Calculations on the (100) surface of BaPb [Cmcm] (10.6 Å film) with PET-OMat-S (machine-learned potential) yield a γ<sub>surf</sub> of 0.5 J m⁻².
Calculations on the Bi<sub>Te</sub> defect in WMoSe<sub>2</sub>Te<sub>2</sub> [P-6m2] (biaxial ε<sub>∥</sub> = +1.2% on (0001), 12.5% Bi) with PBE+D3(BJ) (remark: doubtful: the moment doesn't fit the electron count, so bands are partly filled on this k-mesh) yield a calculated energy separation between the highest filled and lowest empty states of 0.000 eV and a calculated maximum gap around the Fermi energy of 0.208 eV.
With PBEsol, we obtain for YSc [P-6m2] (at a (0001) biaxial strain of -2.4%) a lattice parameter along the a axis of 3.363 angstrom and a c of 5.402 angstrom.
With LDA, we obtain for the Hf<sub>i</sub>[0] defect in HfTe<sub>2</sub> [P-3m1] (27-atom simulation cell, +1.2% equibiaxial strain parallel to (0001)) a N(E) within ~0.4 eV of E<sub>F</sub> of 0.371 states/eV per atom.